According to r2SCAN+rVV10, the reaction AlCH3(g) + NH2* → NH(AlH(CH3))* (insertion in a surface bond) at a surface Ga atom on otherwise H-covered GaN(0001) (H on three top atoms in four, a neighbouring Ga bears H, 1.05 nm² cell) (remark: not checked against measurements; a higher saddle may lie on the way; the surface rearranged as it relaxed) has a ΔE‡ (from the adsorbed state) of 1.98 eV, an E$_{TS}$ relative to separated reactants of -1.93 eV and a reverse activation barrier E$_a$(rev) of 1.63 eV.
According to r2SCAN+rVV10, a surface Ta atom (bonded to 5 N, and to N of the adsorbate; 0.5 Å below the adsorbate-free surface's top heavy atom) beside intact adsorbed pyridine on bare cubic TaN(100), distorted (coverage 0.65 per nm²) (remark: the thin slab distorts; the surface is metastable, as it has a lower form) has a minimum Ta–N bond length of 2.17 Å, a longest Ta–N bond of 2.33 Å and a Ta–N bond length to the adsorbate of 2.14 Å.